DFT results

Crystal  Case  Method  Remark  Cl 2p3/2 XPS peak position on a binding-energy scale zeroed at the adsorbate-free surface's vacuum level and calibrated with one measured line [eV]
α-cristobalite SiO₂(101) surface with 4.9 single silanol groups per nm²  Cl atom (in Cl3Hf; bonded to Hf; accepting an H bond from O; one of 3 alike) of the adsorbed product of the step O-H* + HfCl4 → O-HfCl3* + HCl, coverage 0.61 per nm²  r²SCAN ΔSCF on r²SCAN+rVV10 geometries  its lab check passed, but had no case like this; the product may have lower forms  204.85